Crystal & Symmetry & Functional & Result \\
\hline
Nb2ScYGe2 & P4mm & r2SCAN & Y 4d PDOS per atom integrated over occupied states 2.1; occupied Y 4d band center relative to the Fermi level -2.06 eV; Sc 3d PDOS per atom integrated over occupied states 1.7; occupied Sc 3d band center relative to the Fermi level -1.55 eV; Nb 4d PDOS per atom integrated over occupied states 4.3; occupied Nb 4d band center relative to the Fermi level -1.99 eV \\
In2Rh5As & Pbam & r2SCAN & Rh 4d PDOS per atom integrated over occupied states 8.4; occupied Rh 4d band center relative to the Fermi level -2.37 eV; In 5s PDOS per atom integrated over occupied states 1.0; occupied In 5s band center relative to the Fermi level -6.72 eV; In 5p PDOS per atom integrated over occupied states 2.0; occupied In 5p band center relative to the Fermi level -3.86 eV \\
Zr4Rh7Ge6 & Im-3m & r2SCAN & Ge 4p PDOS per atom integrated over occupied states 2.9; occupied Ge 4p band center relative to the Fermi level -4.04 eV \\
CoCrBaP2 & I-4m2 & r2SCAN & P 3p PDOS per atom integrated over occupied states 4.2; occupied P 3p band center relative to the Fermi level -3.58 eV \\